Simulation summary

MoNbS2Se2 [P-6m2], neutral missing S atom, 24-atom host supercell; r²SCAN+D3(BJ); average nearest-neighbor outward relaxation at the defect site: 0.159 Å; maximum change in position of a host atom: 0.400 Å
BiK2O6Ta [Fm-3m]; WC; elastic-constant Debye temperature TD: 519.2 K